Simulation summary

crystal; symmetry; case; experimental value; functional; remark; result
AsSb; #166; -; -; DFT (r2SCAN); -; volume 27.1 Å³ per atom
strontium lanthanum aluminum oxide Sr2LaAlO5; #69; -; -; DFT (r2SCAN); -; net magnetic moment 0.00 μB per atom
Al3B4O12Sc; #5; -; -; DFT (r2SCAN); -; "shear modulus 150 GPa; Young's modulus 373 GPa"
CaCdVO3Te; P21; -; -; r²SCAN+rVV10; the magnetic order is undecided; "largest atomic moment 0.74 μB; magnetisation 0.08 T; lead of parallel spins over the best other order 0.0 meV per magnetic atom"
mercury tungsten oxide Hg5W18O54; #157; -; -; hybrid DFT (HSE06); -; calculated band gap 0.97 eV
Li2Ti3VN6; C2/m; -; -; DFT (r2SCAN); -; "density 4.49 g/cm³; energy above competing phases 37 meV/atom; cohesive energy 5.68 eV/atom; states at Fermi level 0.21 per eV per atom"
aluminum fluoride AlF3; #62; -; AlF3 (R-3c): density 3.07 g/cm³ (288 to 298 K), cohesive energy 2067.5 kJ/mol (298.15 K, enthalpy of atomisation at 298 K); DFT (r2SCAN); -; "density 3.52 g/cm³; energy above competing phases 273 meV/atom; cohesive energy 5.15 eV/atom"
AgAsCu2O4; #9; -; -; r²SCAN+rVV10; -; formation energy -0.82 eV per atom
CaCo4N4; I4/m; (110) surface; -; DFT (r2SCAN); -; surface energy 0.80 J/m²
AgBS2; #122; -; -; DFT (r2SCAN); -; "density 4.70 g/cm³; energy above competing phases 44 meV/atom; cohesive energy 4.07 eV/atom"
nickel indium carbide NiInC; #156; -; -; DFT (r2SCAN); -; "density 6.97 g/cm³; energy above competing phases 82 meV/atom; cohesive energy 4.95 eV/atom; states at Fermi level 0.29 per eV per atom"
Mn3Al10; P63/mmc; -; -; DFT (r2SCAN); -; "largest atomic moment 2.35 μB; magnetisation 0.00 T; size of the spin polarisation at Fermi level 0.00 %; lead of parallel spins over the best other order -35 meV per magnetic atom"